Computed values

formula & symmetry & case & method & remark & IP [eV] & measured \\
\hline
rock-salt BaTe & Fm-3m & (110) surface, 17.5 Å film & PBE & - & 3.9 & BaTe (cubic, Fm-3m): ionisation energy = 4.8 eV (298 K, photoelectric threshold) \\
ordered Sc$_{0.5}$Al$_{0.5}$N & - & (110)-oriented slab, thickness ≈ 8 Å, indexed as {100} in the underlying cubic cell, Ga substituted for the outermost Sc & HSEsol & - & 5.5 & - \\
BiSbTe$_{3}$ & No. 11 & two-dimensional structure, 1-layer-thick film & HSE06@PBE & - & 5.3 & - \\
ferroelectric TaLiO$_{3}$(11$\bar{2}$0) surface & No. 161 & d$_{slab}$ = 5.1 Å & PBE & - & 6.4 & - \\
TiO2(B) & C2/m & (100) surface, 5.9 Å film & PBE & - & 7.9 & TiO2 (phase not stated): ionisation energy = 7.3 eV \\
c-BN(110) surface & - & d$_{slab}$ = 6.4 Å & PBE & - & 6.5 & - \\
ordered AlP$_{0.4}$As$_{0.6}$(100) surface & No. 119 & d$_{slab}$ = 5.9 Å & PBEsol & - & 5.4 & - \\
ordered GaSe$_{0.5}$S$_{0.5}$ & - & neutral vacancy on the Se sublattice ($\mathrm{V_{Se}}$) in a sheet, 48-site supercell & LDA & - & 5.7 & - \\
monoclinic HfO2 & P21/c & (010) surface, 5.2 Å film & PBE & - & 3.9 & - \\
In$_{3}$PAsSb(11$\bar{2}$0) surface & No. 156 & d$_{slab}$ = 8.7 Å & PBEsol & - & 4.9 & - \\
AlB$_{2}$P$_{3}$(11$\bar{2}$0) surface & No. 156 & d$_{slab}$ = 3.4 Å & HSEsol & - & 6.2 & - \\
MoSeTe & No. 186 & two-dimensional structure, 1-layer-thick film & PBE+D3(BJ) & doubtful & 5.5 & - \\